Calculated properties

Within r2SCAN+rVV10, a surface Zr atom (bonded to 6 O, and to Cl of the adsorbate; 1.7 Å below the adsorbate-free surface's top heavy atom) beside reacted HCl (split into Cl (on Zr) and H (on O)) on ZrO2(-111) (monoclinic, hydroxylated, bridging OH at 4.5 nm⁻²) (coverage 0.75 per nm²) (remark: other products may be lower) is found to have a shortest Zr–O bond of 2.08 Å, a longest Zr–O bond of 2.27 Å and a bond length between surface Zr and adsorbate Cl of 2.60 Å.